Simulation summary

When C12H8MnN8 [P21] is calculated with r2SCAN+rVV10 shifted to the HSE06 gap, the static refractive index n(0) is 1.87, the high-frequency dielectric constant is 3.49, the n(589 nm) is 1.93, the Δn (long-wavelength limit) is 0.241, the 589 nm birefringence is 0.255 and the Abbe no. is 17. When rhombohedral Bi2LaY [R-3m, no. 166] is calculated with r2SCAN+rVV10, the number of electrons in occupied 6p states per Bi atom is 3.8 and the normalized first moment of the occupied Bi 6p projected density of states about EF is -1.99 eV. When RhPdZnGa [F-43m] is calculated with r²SCAN, the cell volume per atom is 13.7 Å3/atom. We ran r²SCAN on Sc2Mg7 [P-31m] and found that its cell volume per atom is 23.3 Å3/atom. We ran r²SCAN on tetragonal NiPd3S4 [P4_2/m, no. 84] and found that its NN Ni–S separation is 2.19 Å and its NN Pd–S separation is 2.34 Å. When La2MgIr2 [P4/mbm] is calculated with r²SCAN, the mean atoms-in-molecules (AIM) basin volume for La is 21.3 Å^3, the mean atoms-in-molecules (AIM) basin volume for Mg is 11.9 Å^3 and the mean atoms-in-molecules (AIM) basin volume for Ir is 31.8 Å^3. When Cs2KFe(CN)6 [P21/c] is calculated with r²SCAN, the bulk-to-shear modulus ratio is 3.15, the longitudinal wave velocity is 3.12 km s⁻¹, the transverse elastic wave velocity vt is 1.47 km s⁻¹, the average sound velocity is 1.66 km s⁻¹, the Debye temperature TD is 177 K and the minimum lattice thermal conductivity κ_min is 0.43 W/m-K. We ran r2SCAN+rVV10 on orthorhombic MgCl2·H2O [Pnma, no. 62] and found that its mean Bader charge on magnesium atoms is 1.75 e, its mean Bader charge on oxygen atoms is -1.30 e, its mean Bader charge on hydrogen atoms is 0.63 e and its mean Bader charge on chlorine atoms is -0.85 e. We ran r2SCAN+rVV10 on C12H24Br2FeN24O6 [P-1] and found that its ΔE_hull is 339 meV/atom, its E_coh is 4.30 eV atom⁻¹ and its mass per unit volume is 2.00 g/cm³. When tetragonal Pd12SbSc3 [P4/mmm, no. 123] is calculated with r²SCAN, the reflectance at 450 nm is 64 %, the reflectance at 550 nm is 57 %, the reflectance at 633 nm is 52 % and the reflectance at 650 nm is 52 %. When monoclinic Cu2F3 [C2/c, no. 15] is calculated with HSE, the maximum absolute site-projected moment within Cu spheres is 0.43 μ_B. We ran r2SCAN+rVV10 on orthorhombic As2Ba2Be [Ibam, no. 72] and found that its dE_g/dP is -73.4 meV/GPa, its computed derivative of the band gap with respect to ln V is 3.10 eV, its computed dE_g^dir/d ln V is 2.79 eV and its inverse volume compressibility is 42.2 GPa. When monoclinic Lu6O17Si4 [P2/c, no. 13] is calculated with r²SCAN, the number of electrons in occupied 2p states per O atom is 5.1 and the normalized first moment of the occupied O 2p projected density of states about the VBM is -2.55 eV. We ran HSE on orthorhombic N2TaY [Pnma, no. 62] and found that its computed band gap Eg is 0.00 eV. We ran r²SCAN on monoclinic BaGe2Ni3 [C2/m, no. 12] and found that its ωp is 2.82 eV, its root mean square (RMS) electron velocity on the Fermi surface is 3.00 ×10⁵ m/s, its ρ0λ product is 20.2 ×10⁻¹⁶ Ω m², its min. plasma freq. is 1.86 eV, its maximum plasma frequency is 3.68 eV and its product of bulk resistivity and mean free path (ρ0λ) along the optimal axis is 13.4 ×10⁻¹⁶ Ω m². We ran r²SCAN on rhombohedral B36CCa3Si9 [R3m, no. 160] and found that its C11 is 406 GPa, its C12 is 61.3 GPa, its C13 is 51.5 GPa, its C33 is 372 GPa, its C44 is 138 GPa and its C14 is -17.7 GPa. We ran r²SCAN on hexagonal CuGaIrMg3Y3 [P-6, no. 174] and found that its cell volume per atom is 21.6 Å3/atom. When triclinic NaZn(OH)3·3H2O [P-1, no. 2] is calculated with r2SCAN+rVV10, the C11 is 50.3 GPa, the C12 is 22.6 GPa, the C13 is 17.5 GPa, the C22 is 64.5 GPa, the C23 is 25.7 GPa and the C33 is 49.9 GPa. When Li4Pt3Si [R32] is calculated with r²SCAN, the bare Drude plasma energy is 3.09 eV, the lowest bulk plasmon energy is 13.49 eV, the solar absorptance at zero transmittance is 46 %, the T_lum (film thickness 10 nm) is 29 %, the hyperbolic window width is 0.00 eV and the average interband contribution to Im(ε) in the 800–2500 nm range is 31. When the 119Sn Mössbauer spectrum of MgIn6Sn5 [Cmmm] is calculated with r²SCAN, the average Mössbauer isomer shift (IS) referenced to CaSnO3 or SnO2 is 2.86 mm/s. We ran HSE on Cs2KCd2Br7 [I4/mmm] and found that its computed min. direct gap is 3.16 eV and its computed SOC-corrected band gap is 2.63 eV. When BaNi3As3 [Pm-3n] is calculated with r²SCAN, the number of electrons in occupied 4p states per As atom is 3.9 and the normalized first moment of the occupied As 4p projected density of states about EF is -3.43 eV. When Ba2SiO4 [Pnma] is calculated with r²SCAN, the Eg (r2SCAN, no SOC) is 3.53 eV. We ran r2SCAN shifted to the HSE06 gap on TbTaO4 [C2/c] (remark: 4f levels left out) and found that its absorption threshold for vertical transitions at α = 1 μm⁻¹ is 6.01 eV, its computed absorption threshold measured from the band-gap energy is 0.28 eV, its absorption threshold for vertical transitions at α = 10 μm⁻¹ is 6.28 eV, its direct absorption coefficient at 589 nm is 0.00 per μm and its limiting efficiency of a 0.5-micrometre-thick solar cell based on the direct absorption spectrum is 0.0 %. When orthorhombic CoIn2La [Cmcm, no. 63] is calculated with r²SCAN, the bulk elastic modulus is 71 GPa. When triclinic C4H6N4O4 [P-1, no. 2] is calculated with r2SCAN+rVV10 shifted to the HSE06 gap, the absorption threshold for vertical transitions at α = 1 μm⁻¹ is 4.18 eV, the computed absorption threshold measured from the band-gap energy is 0.03 eV, the absorption threshold for vertical transitions at α = 10 μm⁻¹ is 4.22 eV, the direct absorption coefficient at 589 nm is 0.00 per μm and the limiting efficiency of a 0.5-micrometre-thick solar cell based on the direct absorption spectrum is 0.0 %. We ran r²SCAN on monoclinic Cu5Pt2 [C2/c, no. 15] and found that its ωp is 5.11 eV, its root mean square (RMS) electron velocity on the Fermi surface is 6.41 ×10⁵ m/s, its ρ0λ product is 12.7 ×10⁻¹⁶ Ω m², its min. plasma freq. is 4.37 eV, its maximum plasma frequency is 5.86 eV and its product of bulk resistivity and mean free path (ρ0λ) along the optimal axis is 10.2 ×10⁻¹⁶ Ω m². When orthorhombic AgCa2S4Sb [Fmm2, no. 42] is calculated with r2SCAN shifted to the HSE06 gap, the static refractive index n(0) is 2.82, the high-frequency dielectric constant is 7.97, the n(589 nm) is 3.48, the Δn (long-wavelength limit) is 0.243, the 589 nm birefringence is 0.414 and the absorption threshold for vertical transitions at α = 1 μm⁻¹ is 1.68 eV. When hexagonal Ba3MgO9Ru2 [P6_3/mmc, no. 194] is calculated with HSE, the computed band gap Eg is 2.68 eV. When orthorhombic Ga2Y [Imma, no. 74] is calculated with r²SCAN, the Ga–Ga nearest-neighbor distance is 2.55 Å and the NN Y–Ga separation is 3.10 Å. We ran r²SCAN on hexagonal AuCMn2 [P6_3/mmc, no. 194] and found that its absolute local spin moment on Mn including SOC is 2.75 μ_B and its absolute local spin moment on C including SOC is 0.32 μ_B. We ran r²SCAN on double perovskite O6SbScSr2 [P2_1/c, no. 14] and found that its computed direct band gap with SOC is 4.54 eV.